Substitutional ruthenium on the palladium site (RuPd) in PdAl2 (Fm-3m, #225) (1 in every 16 substituted) was studied in TM, where its density of states within about 0.4 eV of the Fermi level equals 0.381 states/eV per atom.
Within PBEsol, Ag2Sn2SiGe3Te8 (C2/m, #12) is found to have a density of states within about 0.4 eV of the Fermi level of 0.383 states/eV per atom and an energy of mixing from AgSnGe2Te4 and AgSnSi2Te4 in the P2/m structure of -0.473 meV/atom.
W2Mo2Ru10AgIr (Imm2, #44) was studied in HSE06, where its density of states within about 0.4 eV of the Fermi level equals 0.488 states/eV per atom and its energy of mixing from WMoRu5Ag and WMoRu5Ir in the Amm2 structure equals -13.77 meV/atom.
Within HSE12s, substitutional germanium on the carbon site (GeC) (site 3 of 5) in WTi2Si2C5 (R3m, #160) (1 in every 20 substituted) is found to have a density of states within about 0.4 eV of the Fermi level of 0.235 states/eV per atom.